First-principles data

formula, symmetry, system, functional, electronic density of states near the Fermi level (within about 0.2 eV) [states/eV per atom], mean Fermi velocity ⟨vF⟩ [10⁵ m/s]
1T-PdS2, No. 164, cell parameters taken from PdSe2, rVV10, 0.368, 3.242